DFT results

[r²SCAN with spin–orbit coupling] Mg3CrN4 [Pmn2_1, orthorhombic], conduction-band electrons: 900 K Seebeck coefficient when doped to 1e+18 carriers per cubic centimeter = -830 uV/K, 900 K Seebeck coefficient when doped to 1e+19 carriers per cubic centimeter = -632 uV/K, 900 K Seebeck coefficient when doped to 1e+20 carriers per cubic centimeter = -433 uV/K, 900 K Seebeck coefficient when doped to 1e+21 carriers per cubic centimeter = -235 uV/K